tetragonal PbTiO3 by r2SCAN meta-GGA (remark: doubtful) => electron effective mass m* 1.02 mₑ
Ge3Si11 (Imm2), +3% uniaxial strain along [100], other dimensions held by GFN1-xTB (tight binding) (remark: doubtful: the gap is so narrow that the bands may be inverted) => electron effective mass m* 0.38 mₑ
orthorhombic tridymite (SiO2) (C2221, #20) by GLLB-SC => electron effective mass m* 0.59 mₑ; vs lab value: SiO2 (amorphous): electron mass = 0.5 m_e (film, tunnelling effective mass, thermally grown thin oxide, Fowler-Nordheim tunnelling)
BaSrTi2O6 (I4mm, #107), -2.4% isotropic strain within the (001) plane by GLLB-SC (remark: doubtful) => electron effective mass m* 0.79 mₑ
In8Se7S (Pm, #6) by r2SCAN+D3(BJ) => electron effective mass m* 0.13 mₑ
InAlP2 (P3m1), +3% uniaxial strain along [1-100], other dimensions held by GGA-PBEsol => electron effective mass m* 0.39 mₑ
NaLaTi2O6 (I-42m, #121), at 4 GPa by GGA-PBEsol (remark: doubtful) => electron effective mass m* 0.68 mₑ
In5GaSe6, sheet, biaxially strained in plane by +1.5% by GGA-PBEsol => electron effective mass m* 0.17 mₑ
Ta3NbO10 (Pm, #6), -3.6% isotropic strain within the (001) plane by GGA-PBEsol (remark: doubtful) => electron effective mass m* 0.82 mₑ
Bi2Sc2Se3Te3 (Cm) by PBE+D3(BJ) => electron effective mass m* 0.43 mₑ
CdZnTe2 (P3m1), +0.8% biaxial strain in the (0001) plane by PBE+D3(BJ) => electron effective mass m* 0.08 mₑ
CsGeClI2 (Pmm2, #25) by GGA-PBEsol => electron effective mass m* 0.11 mₑ
GaAl2N3 (P63mc, #186) by AM05 => electron effective mass m* 0.26 mₑ
ScGe2SbSe5 (P3m1, #156) by rev-vdW-DF2 => electron effective mass m* 0.58 mₑ
BiAlO3 (R3m), +0.75% uniaxial strain along [11-20] by GGA-PBE => electron effective mass m* 0.32 mₑ
In2O3 (P-3m1, #164) by r2SCAN meta-GGA => electron effective mass m* 0.16 mₑ; vs lab value: In2O3 (Ia-3): electron mass = 0.3 m_e (density-of-states)